We ran a collision-limit estimate on ωB97M-V//PBE0-D3(BJ) with Lindemann falloff on the gas-phase reaction Hdmap → CH3N(CH2)CH3 + CH3CHOH (Hdmap: 1-dimethylamino-2-propanol) (remark: not checked against measurements) and found that its log10 of the upper-bound rate coefficient in s⁻¹ (300 °C, 100 Pa N₂ buffer gas) is -9.1.
We ran rev-vdW-DF2 on HCHO_ad → HCO_ad + H_ad on RhSi(011) (MnP-type, Si-terminated, axes b < a < c) (remark: not checked against measurements) and found that its ΔE of reaction with adsorbates at infinite separation is 0.41 eV.
We ran PBE0-D3(BJ)//ωB97X-D3(BJ) on the gas-phase reaction Hf(CH3O)3Cp + Si(O)(OSiH3)2 → Hf(OSi(OSiH3)2(cyclo[CHCHCHCHCH]))(CH3O)3 (second reactant: a molecular model of a silanone, which is an Si=O; surface modeled: silica) (remark: not checked against measurements) and found that its enthalpy of reaction at 298 K is -251.1 kJ/mol.
When gaseous TiI2 (name: titanium diiodide) is calculated with ωB97X-D3(BJ), the center-to-ligand Ti-I separation is 2.582 Å and the ∠I–Ti–I is 180 deg.
When the model's 5 Si atoms bonded to three O and one Si in the Si in a stack of Si(111)–SiO₂ interface model 2 is calculated with PBEsol on HSE06 geometries (remark: atoms' shifts narrowly missed their lab check; one small model of the interface; the frozen core made Si's shifts 12% too large in test molecules), the mean initial-state ΔBE(Si 2p) relative to the Si interior average is 1.15 eV, the minimum initial-state Si 2p core-level shift relative to the mean line inside the Si is 0.98 eV and the upper end of the range of initial-state Si 2p BE shifts from the mean line inside the Si is 1.29 eV.
When an O vacancy close to the interface of a HfO₂/SiO₂ gate stack on Si₀.₅Ge₀.₅(001) biaxially strained to match Si (0.1 Å into the amorphous SiO2 from interface 1, the upper (001) face of Si0.5Ge0.5 against SiO2, at a site bonded to 2 Si) is calculated with HISS (remark: one site in one model; one charge is only metastable; not converged with the cell's size; the same calculation in HSE06 missed its lab check), the 0/-2 trap level above the Si₀.₅Ge₀.₅ valence band edge is 2.18 eV and the -1/-2 trap level above the Si₀.₅Ge₀.₅ valence band edge is 1.30 eV.
We ran PBEsol on HSE06 geometries on an O vacancy (charge +2; 2.7 Å into the amorphous Al2O3 from the interface at the Ga face (0001) of GaN; nearest its centre are O at 1.4 Å, Al at 1.7 Å and O at 1.8 Å) in a stack of Al₂O₃ layer on the (0001) surface of GaN (remark: atoms' shifts narrowly missed their lab check; one small model of the interface; the glass has partly ordered; includes a wider rearrangement of the stack; atoms move off their sites) and found that its defect-induced initial-state ΔEB(O 1s) for one atom at a distance of 2.8 Å from the defect center is 0.70 eV, its defect-induced initial-state ΔEB(O 1s) for one atom at a distance of 2.9 Å from the defect center is 0.93 eV, its defect-induced initial-state ΔEB(Al 2p) for one atom at a distance of 2.9 Å from the defect center is 0.72 eV, its defect-induced O 1s XPS binding energy shift in the initial-state approximation for the one atom of the lower-valued of 2 types located 3.0 Å from the center of the defect is -0.69 eV, its change in O 1s binding energy on introducing the defect (initial-state model, single atom, higher in value of 2 kinds of site 3.0 Å from the defect centre) is 0.39 eV and its defect-induced initial-state ΔEB(O 1s) for one atom at a distance of 3.2 Å from the defect center is 0.47 eV.
We ran r²SCAN on an O atom (bonded to 1 In, 1 Ga and 2 Zn; 3.00 Å from the defect) at an O vacancy (charge +2; the missing O was bonded to 1 In, 1 Ga and 2 Zn; nearest metals Zn at 2.4 Å, In at 2.5 Å, Zn at 2.7 Å, Zn at 2.9 Å and Ga at 3.0 Å) in a-InGaZnO (In:Ga:Zn = 1:1:2) (remark: such values missed their lab check; a learned potential made the glass; includes a lasting rearrangement of the glass) and found that its electric quadrupole coupling constant C_Q of the O-17 nucleus is 2.84 MHz and its EFG tensor asymmetry is 0.25.